{"compound": "Sn3Mg8Si", "space_group": "Pm-3m", "method": "PET-OMAD-S (machine-learned potential)", "V/N [Å³/atom]": 24}